Calculated properties

Crystal, Space group, System, Method, Remark, E_vac − EF [eV]
TiIrAu(100) slab, C2/m, 8.7 Å thick film, r2SCAN+SOC, -, 4.83
Mg2Zn3Al2(010) slab, C2/m, 10.2 Å thick film, DFT-PBEsol, -, 4.19
Sn2Se3, P-3m1, "two-dimensional (2D) nanosheet, 1-layer slab", r2SCAN+rVV10, doubtful, 5.07
schreibersite (Fe2NiP), -, "(100) slab, 8.9 Å thick film", DFT (LDA), -, 4.62
Pd4Cu5(001) slab, Immm, 10.6 Å thick film, hybrid DFT (HSE06), -, 4.83
MgZrIrIn(110) slab, F-43m, 6.9 Å thick film, DFT (r2SCAN), -, 3.91
La2SnSe5, -, "(100) film, about 12 Å thick (on the ordered crystal's own axes)", TM, doubtful, 5.23
RuCoCu2Al6, P3m1, "(11-20) surface, 6.1 Å film", hybrid DFT (HSE06), -, 4.64